At the PBEsol ΔSCF on r2SCAN+rVV10 geometries level, a C atom (bonded to H, N and 2 C; one of 2 alike) of intact adsorbed SiH3(NiPr2) on clean Si(100)-p(2×2) surface with asymmetric dimers (adsorbed at a surface density of 0.85 × 10¹⁴ per cm²) (remark: not checked against measurements; at best metastable, as a reacted form is lower) shows a core-level C 1s binding-energy shift (relative to C bonded to H, N and 2 C in gaseous SiH3(NiPr2)) of -0.28 eV.

According to PBEsol ΔSCF on r2SCAN+rVV10 geometries, a C atom (in C4H10AlO; bonded to 3 H and Al) of the adsorbed product of the step AlMe2(OiPr) → AlMe(OiPr)* + Me* on adsorbate-free W (110) facet (adsorbed at a surface density of 0.88 × 10¹⁴ per cm²) (remark: not checked against measurements; the product may have lower forms; a charge-transfer final state, so the main line may lie higher) has a core-level C 1s binding-energy shift (relative to C bonded to 3 H and Al in gaseous AlMe2(OiPr), after adding the adsorbate-free surface's work function) of -1.09 eV.

At the PBEsol ΔSCF on r2SCAN+rVV10 geometries level, a C atom (in C3H7O2V; bonded to 3 H and C; one of 2 alike) of the adsorbed product of the step O-VO(OiPr)2* + H → O-VO(OiPr)* + iPrOH (earlier: VO(OiPr)3 binds at O-H and loses OiPr as iPrOH) on low-cristobalite SiO2 (101) facet terminated by single silanols at 4.9/nm² (adsorbed at a surface density of 0.61 × 10¹⁴ per cm²) (remark: not checked against measurements; the product may have lower forms) shows a core-level C 1s binding-energy shift (relative to C bonded to 3 H and C in gaseous VO(OiPr)3) of -0.38 eV.

According to PBEsol ΔSCF on r2SCAN+rVV10 geometries, a C atom (in C2H6Pt; bonded to 3 H and Pt) of reacted Pt(MeCp)Me3 (split into C2H6Pt (on Ni and Si), C6H7 (on Ni and Si) and CH3 (on Si)) on bare (010) surface of NiSi (space group Pnma, b < a and b < c) (adsorbed at a surface density of 0.89 × 10¹⁴ per cm²) (remark: not checked against measurements; the thin slab distorts; the surface is metastable, as it has a lower form; other products may be lower) has a core-level C 1s binding-energy shift (relative to C bonded to 3 H and Pt in gaseous Pt(MeCp)Me3, after adding the adsorbate-free surface's work function) of -1.12 eV.